Simulation summary

When Mn4AsTe3 (P-43m) is calculated with DFT-r2SCAN, the modulus of rigidity (G) is 3 GPa and the modulus of elasticity is 10 GPa.